Calculated properties

r²SCAN predicts that an A-type NiSi2 contact on silicon doped to 3 × 10²⁰ cm⁻³ with 1/3 monolayer of aluminum in atomic plane 1 has an n-type SBH of 0.775 eV, a depth of E_F in the slab's own bands of 0.015 eV and a base-10 logarithm of the contact resistivity to p-type material of -9.18 Ω cm².

PBEsol predicts that BN: monolayer hexagonal BN with 1 C and 1 O added, and 3 B removed, structure 771daf has an energy relative to the starting structure of -1.48 eV.

LDA predicts that H in Rh with 8 ppm Ir at 135 °C and +1.2 GPa (remark: positive pressure is hydrostatic tension) has a migration barrier of 0.549 eV, an E_b of the trap of -0.00780 eV, a log10(D_app [m²/s]) of -13.10 and a log₁₀[K_S,app/(mol m⁻³ Pa^−½)] of 0.387.

r²SCAN+rVV10 gives K2SnTe2 [Pnma, #62] a net magnetization of 0.00 μB/atom.

r²SCAN predicts that AsCa2Pd8 [P4/mmm, #123] has a net magnetization of 0.00 μB/atom.

r²SCAN+rVV10 gives O6TeZr2 [C2/c, #15] an E_form of -2.71 eV per atom.

LDA gives bromine on the Si(111) surface strained by −3% (remark: counted from the hydrogen-terminated face) a surface stress increment of -0.658 N/m.

r²SCAN+rVV10 predicts that CsInS2 [C2/c] has a calculated density of 3.87 g/cm³, a decomposition energy ΔE_d (compound minus competing phases) of 74 meV per atom and an E_coh of 3.52 eV per atom.

r²SCAN+rVV10 predicts that the HfIr3Sb3Zr2 (010) surface [Imm2, #44] has an ionization energy (IE) calculated with a semilocal XC functional of 4.39 eV and an electron affinity at the semilocal level of 2.68 eV.

r²SCAN predicts that the GaMg2 (10-10) surface [P-62c, #190] has a surface energy γ of 0.77 J/m².

r²SCAN+rVV10 predicts that Hf2N3Rb [P-3m1, #164] has a computed minimum direct band gap of 2.61 eV.

r²SCAN gives NpO3 [C2/m] an E_form of -2.86 eV per atom.

r²SCAN+rVV10 gives the Ge2Ir3Th (11-21) surface [P6/mmm, #191] a surface energy γ of 1.65 J/m².

GGA-PBEsol gives LaNi4Th [P4/nmm, #129] an average volume per atom of 17.3 Å3/atom.

r²SCAN+rVV10 gives CsInO6Zr2 [P-1, #2] an E_form of -2.96 eV per atom.

GGA-PBE gives the ZrSi2-type hafnium disilicide (010) surface a surface energy γ of 1.68 J/m².